Simulation summary

- zirconium tin carbide MAX phase: revPBE bulk modulus B_0 123 GPa